{"compound": "a Si dangling bond (backed by two C and one N) with added Cl near the interface of nitrided SiO2 on 4H-SiC(11-20)", "system": "0.7 Å into the 4H-SiC from interface 2", "method": "DFT-HSE06", "remark": "one site in one model", "net spin moment (charge state 0) [μB]": 0.00, "length of the Cl atom's shortest bond, to Si (charge state 0) [Å]": 2.017, "intrinsic atomic orbital (IAO) charge of the Cl atom (charge state 0) [e]": -0.24}
{"compound": "dangling-bond center Ga2In≡As• with added Cl near the interface of Al2O3-capped In0.5Ga0.5As(110)", "system": "1.0 Å into the In0.5Ga0.5As from interface 2, the lower (110) face of In0.5Ga0.5As against Al2O3", "method": "DFT-HSE06", "remark": "one site in one model; the passivant doesn't stay bonded at the defect; the defect moves or rebonds away from this site", "net spin moment (charge state -1) [μB]": 1, "length of the Cl atom's shortest bond, to Ga (charge state -1) [Å]": 2.209, "intrinsic atomic orbital (IAO) charge of the Cl atom (charge state -1) [e]": -0.23, "largest Hirshfeld spin of one atom, on As (charge state -1) [μB]": 0.48}
{"compound": "an O vacancy near the interface of nitrided SiO2 on Si(001)", "system": "1.1 Å into the amorphous SiO2 from interface 1, at a site bonded to 2 Si", "method": "DFT-HSE06", "remark": "one site in one model", "net spin moment (charge state +2) [μB]": 0.00, "shortest distance across the vacancy, Si-Si (charge state +2) [Å]": 5.03}
{"compound": "near-interface O vacancy complexed with 2 H atoms at Al2O3/GaN(0001)", "system": "2.7 Å into the amorphous Al2O3 from interface 1, the Ga face, (0001), of GaN against Al2O3", "method": "DFT-HSE06", "remark": "one site in one model", "net spin moment (charge state 0) [μB]": 0.00}
{"compound": "Sn-site Al in free-standing SnO single layer", "method": "DFT-HSE06", "remark": "such sites, shapes and spins missed their lab check", "net spin moment (charge +1) [μB]": 0.0, "distance from the Al atom to its nearest neighbour, O (charge +1) [Å]": 1.76, "Bader charge of the Al atom (charge +1) [e]": 2.55, "net spin moment (charge 0) [μB]": 1, "distance from the Al atom to its nearest neighbour, O (charge 0) [Å]": 1.71, "Bader charge of the Al atom (charge 0) [e]": 2.54}
{"compound": "defect complex of an oxygen vacancy and an added sulfur atom near the a-SiO2/a-InGaZnO4 heterointerface", "system": "1.3 Å into the amorphous InGaZnO4 from interface 1", "method": "DFT-HSE06", "remark": "one site in one model; the passivant doesn't stay bonded at the defect", "net spin moment (charge state +5) [μB]": 1, "length of the S atom's shortest bond, to O (charge state +5) [Å]": 1.507, "intrinsic atomic orbital (IAO) charge of the S atom (charge state +5) [e]": 1.27, "largest Hirshfeld spin of one atom, on S (charge state +5) [μB]": 0.56}
{"compound": "V_O defect in the vicinity of the interface between a-Al2O3 and the (11-20) surface of ZnO", "system": "4.2 Å into the amorphous Al2O3 from interface 1, at a site bonded to 3 Al", "method": "DFT-HSE06", "remark": "one site in one model", "net spin moment (charge state +2) [μB]": 0.00, "shortest distance across the vacancy, Al-Al (charge state +2) [Å]": 3.83}
{"compound": "vacant arsenic site near the boundary between the HfO2 overlayer and gallium-terminated GaAs(001)", "system": "7.6 Å into the GaAs from interface 1, the upper cation-terminated (001) face of GaAs against HfO2, at a site bonded to 4 Ga", "method": "DFT-HSE06", "remark": "one site in one model", "net spin moment (charge state +3) [μB]": 0.00, "shortest distance across the vacancy, Ga-Ga (charge state +3) [Å]": 4.75}
{"compound": "O vacancy near the interfaces of HfO2 over SiO2 on Si(001)", "system": "3.6 Å into the amorphous HfO2 from interface 3, the second interface of SiO2 with HfO2, at a site bonded to 3 Hf", "method": "DFT-HSE06", "remark": "one site in one model", "net spin moment (charge state 0) [μB]": 0.00, "shortest distance across the vacancy, Hf-Hf (charge state 0) [Å]": 3.11}
{"compound": "single F atom on free-standing graphene with a divacancy whose 4 edge carbons are substituted by N", "system": "where it lands", "method": "RPBE-D3(0) on r2SCAN+rVV10 geometries", "remark": "the spin state depends on the k-mesh", "net spin moment [μB]": 0.96}
{"compound": "oxygen vacancy (V_O) close to the interface between amorphous ZrO2 and amorphous SiO2", "system": "5.7 Å into the amorphous ZrO2 from interface 2, at a site bonded to 3 Zr", "method": "DFT-HSE06", "remark": "one site in one model", "net spin moment (charge state 0) [μB]": 0.00, "shortest distance across the vacancy, Zr-Zr (charge state 0) [Å]": 3.18}
{"compound": "a Ga vacancy near the interface of SiO2 on the polar faces of GaN", "system": "3.3 Å into the GaN from interface 1, the Ga face, (0001), of GaN against SiO2, at a site bonded to 4 N", "method": "DFT-HSE06", "remark": "one site in one model", "net spin moment (charge state -3) [μB]": 0.00, "shortest distance across the vacancy, N-N (charge state -3) [Å]": 3.45}
{"compound": "free-standing graphene with a divacancy and a single Br atom", "system": "at the transition state for passing through", "method": "r2SCAN+rVV10", "remark": "bonds of the sheet break open", "net spin moment [μB]": 1}
{"compound": "defect complex of an oxygen vacancy and an added hydrogen atom near the a-HfO2/a-SiO2 heterointerface", "system": "2.0 Å into the amorphous HfO2 from interface 1", "method": "DFT-HSE06", "remark": "one site in one model", "net spin moment (charge state -2) [μB]": 1, "length of the H atom's shortest bond, to Hf (charge state -2) [Å]": 1.847, "intrinsic atomic orbital (IAO) charge of the H atom (charge state -2) [e]": -0.21, "largest Hirshfeld spin of one atom, on Hf (charge state -2) [μB]": 0.30}